The Cl_Ni–O_Ni pair (with O off-center) in cubic nickel monoaluminide (NiAl) [#221] (structure type: CsCl, supercell: 108 sites, pair distance: 5.27 Å, site-to-site distance: 4.96 Å, shared host neighbors: none, O coordination: 4 Al + 1 Ni) was studied in RPBE on rescaled r2SCAN geometries (remark: not checked against measurements; may include binding to the vacancy beside O; the interaction reaches far, so further shells and periodic images may matter), where its binding energy of the complex (positive if association is favoured) equals 0.124 eV. Interstitial O paired with Ti substituting for Co in cubic cobalt (Co) [#225] (supercell of 108 sites, pair distance 1.83 Å, 3 shared host neighbours, O with 3 neighbouring Co) was studied in RPBE on rescaled r2SCAN geometries (remark: not checked against measurements), where its binding energy of the complex (positive if association is favoured) equals 0.142 eV. Interstitial B paired with interstitial O in hexagonal ruthenium (Ru) [#194] (96-site cell, d(B–O) = 3.16 Å, 1 host neighbor in common, CN(B–Ru) = 6, CN(O–Ru) = 4) was studied in PBEsol on rescaled r2SCAN geometries (remark: not checked against measurements; may not be converged with the cell's size), where its binding energy of the complex (positive if association is favoured) equals -0.196 eV. Within r2SCAN, the Si-F pair (Si on Mo's site and F off-centre on a vacant Mo site) in Mo [Im-3m] (108-site supercell) (remark: this method missed its lab check on indium's pairs in Cu and Ag; may include binding to the vacancy beside F) is found to have an Eb of the most stable configuration found (Eb > 0 for attraction) of 0.322 eV. Within HSE06+rVV10 on r2SCAN+rVV10 geometries, one Pb adatom on free-standing monolayer h-BN with a four-atom hole (one N and its three neighbours) whose 6 rim atoms are replaced by O (remark: the same calculation in r2SCAN+rVV10 missed its lab check) is found to have an Eb at the lowest-energy site, relative to the free atom (positive = bound) of 0.53 eV, a penetration transition-state energy vs. free atom of 0.64 eV, an energy at the most stable site relative to an adatom on the pristine sheet of -0.02 eV and an energy at the through-sheet saddle point with respect to an adatom on the defect-free sheet of 1.15 eV. Within r2SCAN, the Ti-C pair (Ti on Rh's site and interstitial C) in Rh [Fm-3m] (108-site supercell, 2.19 Å apart, sharing 4 host neighbours, C beside 5 Rh) (remark: not checked against measurements) is found to have a binding energy of the complex (positive if association is favoured) of -0.046 eV. The Zr-F complex formed by replacing two Cu atoms with one Zr and one F in cubic copper (Cu) [#225] (separated by 4.49 Å in a supercell with 108 lattice sites, nominal site-to-site distance 4.37 Å, 1 host atom adjacent to both) was studied in r2SCAN (remark: this method missed its lab check on indium's pairs in Cu and Ag; the interaction reaches far, so further shells and periodic images may matter), where its binding energy of the complex (positive if association is favoured) equals 0.076 eV. one Si atom on free-standing graphene with a single C vacancy whose 3 rim atoms are replaced by N was studied in rev-vdW-DF2 on r2SCAN+rVV10 geometries (remark: barely checked against measurements), where its Eb (most stable site, vs. free atom, positive when bound) equals 6.73 eV and its energy relative to an adatom on the pristine sheet, at its deepest site equals -6.04 eV. The N-S pair (interstitial N and S off-centre on a vacant Al site) in Al [Fm-3m] (108-site supercell, 4.54 Å apart, sharing no host neighbours, N beside 4 Al, S beside 3 Al) was studied in RPBE on rescaled r2SCAN geometries (remark: not checked against measurements; may include binding to the vacancy beside S; may not be converged with the k-mesh), where its binding energy of the complex (positive if association is favoured) equals 0.064 eV. single Bi atom on free-standing monolayer 1H-MoSe2 with one Se of the top layer substituted by O was studied in HSE06+rVV10 on r2SCAN+rVV10 geometries (remark: the same calculation in r2SCAN+rVV10 missed its lab check), where its Eb at the lowest-energy site, relative to the free atom (positive = bound) equals 0.56 eV, its penetration transition-state energy vs. free atom equals 4.10 eV, its energy at the most stable site relative to an adatom on the pristine sheet equals -0.17 eV and its energy at the through-sheet saddle point with respect to an adatom on the defect-free sheet equals 4.49 eV. The Cu_Ir–O_Ir pair (with O off-center) in cubic iridium (Ir) [#225] (108-site cell, d_pair = 1.92 Å, site-to-site distance 2.72 Å, 2 host neighbors in common, CN(O–Ir) = 2) was studied in RPBE on rescaled r2SCAN geometries (remark: the same calculation in r2SCAN missed its lab check on indium's pairs in Cu and Ag; may include binding to the vacancy beside O), where its binding energy of the complex (positive if association is favoured) equals 0.200 eV. Within PBEsol on rescaled r2SCAN geometries, interstitial H paired with interstitial O in cubic ruthenium aluminide (RuAl) [#221] (CsCl prototype, 108-site supercell, pair distance 2.65 Å, 1 common host neighbour, H coordinated by 2 Ru and 2 Al, O by 2 Al and 2 Ru) (remark: not checked against measurements) is found to have a binding energy of the complex (positive if association is favoured) of -0.048 eV. Within r2SCAN+rVV10, one Ga atom on unsupported 1H-MoS2 monolayer with three S columns removed around a single ring (remark: this method missed its lab check) is found to have an Eb at the lowest-energy site, relative to the free atom (positive = bound) of 3.62 eV, a penetration transition-state energy vs. free atom of -2.70 eV, a relative energy of the deepest site (zero: Ga atom in its bulk) of -0.58 eV, a formation energy of the pass-through transition state, referenced to bulk Ga of 0.33 eV, an energy at the most stable site relative to an adatom on the pristine sheet of -2.20 eV and an energy at the through-sheet saddle point with respect to an adatom on the defect-free sheet of -1.28 eV.